Simulation summary

brownmillerite-type Sr$_{2}$In$_{2}$O$_{5}$; r2SCAN; formation energy: -2.36 eV per atom
LaCu9Zn2 (space group I41/amd); r2SCAN; formation energy: -0.12 eV per atom
L10 VIr (space group P4/mmm, #123); r2SCAN; formation energy: -0.57 eV per atom
Dy3OsSi3 (space group C2/m); r2SCAN; formation energy: -0.88 eV per atom